crystal; symmetry; system; functional; work function [eV]
SrLaO4 (0 1 0) surface; Cm, no. 8; 4.1 Å thin film; HISS; 5.4
SrAg2GeSi (1 0 0) surface; I4mm, no. 107; 4.4 Å thin film; r²SCAN+rVV10; 3.5
Ni6SnSe2 (1 0 0) surface; I4mm, no. 107; 3.6 Å thin film; PBEsol; 4.6
YCuP (11-20) surface; P-6m2, no. 187; 5.8 Å thin film; HISS; 3.7
BaPt2Al2; P4/nmm; (100) surface, 11.1 Å film; r²SCAN+SOC; 3.3
Nb3Ge2 (1 0 0) surface; P4/mbm, no. 127; 10.2 Å thin film; optB88-vdW; 4.5
WRh3Al2 (1 0 1) surface; P4/mmm, no. 123; 11.0 Å thin film; HSEsol; 4.0
Hf3Si; -; (100)-cut slab, around 11 Å in thickness; r2SCAN; 3.7